Calculated properties

## monoclinic Au2HgSiSSe3 [Cm]
HSE06 results
calculated band gap: 1.55 eV

## orthorhombic NaGaSSe [I212121]
SevenNet-0 (machine-learned potential) results
shear modulus (Hill average): 8.52 GPa
Young's modulus (Hill average): 23.29 GPa
Poisson's ratio (Hill average): 0.366
longitudinal speed of sound in a polycrystal: 3.471 km/s
transverse speed of sound in a polycrystal: 1.595 km/s
elastic Debye temperature: 182.4 K

## hexagonal TiCuIn [P63/mmc]
MACE-MPA-0 (machine-learned potential) results
lowest optical phonon at the zone centre (negative if imaginary): 64.03 cm⁻¹

## tetragonal BaMg2Cu2 [I4/mmm]
PBEsol results
volume: 22.7 Å³ per atom